Calculations on rhombohedral BaSr2V2O8 (barium strontium vanadium oxide) (space group R3m) with MS0 (remark: doubtful: it includes the strain energy of another functional's geometry) yield a formation energy referenced to the R-3m phases of Ba3V2O8 and Sr3V2O8 of 15.95 meV per atom.